monoclinic K2TlGdI6 (space group C2, no. 5) | r2SCAN+rVV10 shifted to the HSE06 gap | long-wavelength refractive index 1.86 | ε∞ 3.46 | refractive index at a wavelength of 589 nm 1.91 | optical birefringence (λ → ∞) 0.022 | birefringence at 589 nm 0.026 | Abbe's number 24
rhombohedral Ni2MnTi3(PO4)6 (space group R3, no. 146) | r2SCAN+U | density-of-states mass of conduction electrons 13 m₀ | conduction band effective density of states Nc at 300 K 1.1e+21 per cm³ | energy separation to the next conduction band of the same spin 0.00 eV | DOS effective mass m*_DOS (holes) 22 m₀ | effective density of states in the valence band at 300 K 2.6e+21 per cm³ | VB1–VB2 splitting in the spin channel of the VBM 0.00 eV